formula, symmetry, case, method, remark, isotropic part of the ⁹³Nb hyperfine tensor [MHz]
monoclinic HfO2, P2_1/c, "nitrogen–niobium defect pair (N(O)–Nb(Hf)), charge -1, spin 1/2, on the O site with 4 Hf at a mean 2.20 Å, about C1 symmetry, nucleus: Nb with 6 O at 2.05 to 2.26 Å and 1 N at 2.12 Å, part of the defect and with the most spin", PBEsol on HSE06 geometries, "transition-metal guests' couplings missed their lab check; much of the isotropic part may be the PAW potential's error; the PAW potential put a test molecule's isotropic part far off; the orbital term is left out, and may be large", -142